DFT results

Co2FeAl(100) grown on BaSnO3(100) | r2SCAN+rVV10 (remark: this method failed a lab check: work of separation) | W_sep 3.08 J/m²
VFeSb(110) grown on InSb(110) | r2SCAN+rVV10 | W_sep 1.54 J/m² | minimum interfacial distance 2.48 Å | interface dipole Δ -0.0248 eV
CaTiO3(010) grown on Cu2ZnSnS4(100) | r2SCAN+rVV10 | W_sep 0.707 J/m² | minimum interfacial distance 1.69 Å | interface dipole Δ -2.79 eV
SrF2(110) grown on BAs(110) | r2SCAN+rVV10 | W_sep 0.236 J/m² | minimum interfacial distance 3.10 Å | interface dipole Δ -0.318 eV
Pm-3m KMgF3(100) on R-3m NaLuS2(10-14) | r2SCAN+rVV10 | W_sep 0.864 J/m² | minimum interfacial distance 2.52 Å | interface dipole Δ -0.508 eV
Rh(111)/N-terminated MoN(11−20) (δ-MoN structure) | r2SCAN+rVV10 | W_sep 2.53 J/m² | W_adh (upper limit 2 × metal surface energy) 2.53 J/m² | contact angle θ 93.1 deg | separation between the metal and substrate slabs 0.993 Å
Fm-3m MgO(100) on I4/mmm Sr4P2O(101), fit 2 | r2SCAN+rVV10 | W_sep 0.546 J/m² | minimum interfacial distance 2.60 Å | interface dipole Δ 0.424 eV
BaF2(110) grown on SrN2O6(110) | r2SCAN+rVV10 | W_sep 0.526 J/m² | minimum interfacial distance 2.35 Å | interface dipole Δ -1.42 eV
Fm-3m Pd(110) on Pbcn Mo2C(101) | r2SCAN+rVV10 | W_sep 4.53 J/m² | minimum interfacial distance 2.16 Å | contact potential difference Φ(Pd) − Φ(Mo2C) 0.843 eV
Fm-3m TiN(100) on Im-3m Cr(110), fit 3 | r2SCAN+rVV10 | W_sep 2.36 J/m² | minimum interfacial distance 2.25 Å | contact potential difference Φ(TiN) − Φ(Cr) -1.96 eV
P42/mnm IrO2(100) on Fm-3m RbCl(100), fit 2 | r2SCAN+rVV10 (remark: this method failed a lab check: work of separation) | W_sep 0.717 J/m²
ZnGeN2(010) grown on AlN(11-20) | r2SCAN+rVV10 | W_sep 4.80 J/m² | minimum interfacial distance 1.85 Å | interface dipole Δ 0.850 eV
Pd(111) grown on RuAl(111) | r2SCAN+rVV10 | W_sep 4.51 J/m² | minimum interfacial distance 2.32 Å | contact potential difference Φ(Pd) − Φ(RuAl) 0.673 eV
ZnF2(100) grown on Rb2PtS2(011) | r2SCAN+rVV10 | W_sep 0.335 J/m² | minimum interfacial distance 2.78 Å | interface dipole Δ 1.79 eV
Ag(111)/Al-terminated Nb2AlC(0001) (211 MAX structure) | r2SCAN+rVV10 | W_sep 2.60 J/m² | W_adh (upper limit 2 × metal surface energy) 2.48 J/m² | contact angle θ 0 deg | separation between the metal and substrate slabs 2.28 Å
NiSb(10-10) grown on rhombohedral Al2O3(11-23) | r2SCAN+rVV10 (remark: this method failed a lab check: work of separation) | W_sep 0.713 J/m²
K(100) grown on LiF(100) | r2SCAN+rVV10 (remark: this method failed a lab check: work of separation) | W_sep 0.108 J/m²
RbF(100) grown on K2MgH4(001) | r2SCAN+rVV10 | W_sep 0.454 J/m² | minimum interfacial distance 2.73 Å | interface dipole Δ -0.577 eV
Ti(0001)/MgF2(110) (rutile structure) | r2SCAN+rVV10 (remark: this method failed a lab check: a work of adhesion's change between two substrates) | W_sep 1.08 J/m² | W_adh (upper limit 2 × metal surface energy) 1.08 J/m² | contact angle θ 124 deg
Ag(100) grown on TiH2(101) | r2SCAN+rVV10 | W_sep 1.62 J/m² | minimum interfacial distance 1.95 Å | contact potential difference Φ(Ag) − Φ(TiH2) 0.142 eV
ZnO(10-10) grown on rhombohedral Ga2O3(01-12), fit 2 | r2SCAN+rVV10 | W_sep 1.31 J/m² | minimum interfacial distance 1.93 Å | interface dipole Δ 0.0441 eV
Ni(001)/LiTaO3(10−10) (lithium niobate structure) | r2SCAN+rVV10 (remark: this method failed a lab check: a work of adhesion's change between two substrates) | W_sep 1.50 J/m² | W_adh (upper limit 2 × metal surface energy) 1.50 J/m² | contact angle θ 119 deg
TiSe2(0001) grown on Nb3Te4(11-20) | r2SCAN+rVV10 | W_sep 0.299 J/m² | minimum interfacial distance 2.69 Å | contact potential difference Φ(TiSe2) − Φ(Nb3Te4) 1.10 eV
KZnF3(100) grown on KMnF3(100) | r2SCAN+rVV10 | W_sep 1.41 J/m² | minimum interfacial distance 1.94 Å | interface dipole Δ 1.01 eV